First-principles data

According to DFT-LDA, Ca-Zr co-doped wurtzite GaN with 16.7% Ca and 16.7% Zr on the cation sites ((0001) epitaxial film, 0% biaxial strain, alloy modeled by one Ga32Ca8Zr8N48 SQS) (remark: the same calculation in r2SCAN+rVV10 missed its lab check) has a basal-plane high-frequency permittivity ε_∞,11, 3 ∥ c of 6.43 and an electronic contribution-only relative permittivity ε_∞,33, 3 ∥ c of 6.55.
At the hybrid DFT (HSE06) level, wurtzite ZnO with Co on 8.33% of the cation sites (stress-free, one quasi-random Zn44Co4O48 cell) (remark: the same calculation in r2SCAN+rVV10 missed its lab check) shows a basal-plane high-frequency permittivity ε_∞,11, 3 ∥ c of 3.75 and an electronic contribution-only relative permittivity ε_∞,33, 3 ∥ c of 3.80.